| formula | space group | method | remark | result | experiment |
|---|---|---|---|---|---|
| Al6FeCrZrHf3 | No. 160 | r2SCAN | the magnetic order is undecided | largest atomic moment 3.02 μB; magnetisation 0.23 T; size of the spin polarisation at Fermi level 43 %; lead of parallel spins over the best other order 3 meV per magnetic atom | - |
| WAl2As4 | P1 | r2SCAN+rVV10 | - | largest atomic moment 0.39 μB; magnetisation 0.00 T; size of the spin polarisation at Fermi level 0.00 % | - |
| AuFeSr2S4 | No. 26 | r2SCAN | - | largest atomic moment 3.56 μB; magnetisation 0.00 T; lead of parallel spins over the best other order -220.5 meV per magnetic atom | - |
| Sc7N | P63/mmc | r2SCAN | the magnetic order is undecided | largest atomic moment 0.44 μB; magnetisation 0.21 T; size of the spin polarisation at Fermi level 2 %; lead of parallel spins over the best other order 0.0 meV per magnetic atom | - |
| Fe3Li5O8 | No. 12 | r2SCAN+U | - | largest atomic moment 3.94 μB; magnetisation 0.00 T; lead of parallel spins over the best other order -15 meV per magnetic atom | - |
| Zn3Mn2Sb4 | No. 8 | r2SCAN+rVV10 | - | largest atomic moment 4.22 μB; size of the spin polarisation at Fermi level 7 % | - |
| Tm2CeO4 | No. 12 | r2SCAN+U | 4f moments left out | largest atomic moment 0.91 μB; magnetisation 0.00 T; lead of parallel spins over the best other order -2.7 meV per magnetic atom | - |
| NaCl-type GdO | - | r2SCAN | - | largest atomic moment 6.94 μB; magnetisation 0.00 T; size of the spin polarisation at Fermi level 0.00 %; lead of parallel spins over the best other order -61 meV per magnetic atom | - |
| ZnFeO2 | Pna21 | r2SCAN+U | - | largest atomic moment 3.29 μB; magnetisation 0.00 T; lead of parallel spins over the best other order -28 meV per magnetic atom | - |
| Co2NiB2 | Cmmm | r2SCAN | - | largest atomic moment 0.88 μB; magnetisation 0.51 T; size of the spin polarisation at Fermi level 13 %; lead of parallel spins over the best other order 13 meV per magnetic atom | - |
| CuAgO2 | No. 5 | r2SCAN+U | - | largest atomic moment 0.60 μB; magnetisation 0.00 T | - |
| WNiSiO6 | No. 4 | r2SCAN+U | - | largest atomic moment 1.69 μB; magnetisation 0.00 T; lead of parallel spins over the best other order -3 meV per magnetic atom | - |
| ordered Cu2W0.75Mo0.25TcO6 | No. 148 | r2SCAN+U | - | largest atomic moment 1.57 μB; magnetisation 0.00 T; lead of parallel spins over the best other order -65 meV per magnetic atom | - |
| TcSrO3 | No. 36 | r2SCAN | - | largest atomic moment 1.50 μB; magnetisation 0.00 T; lead of parallel spins over the best other order -319 meV per magnetic atom | TcSrO3 (orthorhombic perovskite, Pnma): ordered moment 2.13 μB (for Tc, 4 K) |
| CrTmGe | No. 174 | r2SCAN | 4f moments left out; the magnetic order is undecided | largest atomic moment 3.54 μB; magnetisation 0.00 T; size of the spin polarisation at Fermi level 0.00 %; lead of parallel spins over the best other order -304 meV per magnetic atom | - |
| AlFe3Mg11Ag11O3F39 | No. 1 | r2SCAN | the magnetic order is undecided | largest atomic moment 3.99 μB; lead of parallel spins over the best other order -160 meV per magnetic atom | - |